First-principles data

| Crystal | Space group | Functional | Calculated density [g/cm^3] | Signed distance to the hull of all other phases (positive above) [meV atom⁻¹] | E_coh per atom [eV/atom] | Fermi-level density of states [per eV per atom] |
|---|---|---|---|---|---|---|
| La₂Au | Pnma | r2SCAN | 8.59 | -13 | 4.39 | 0.89 |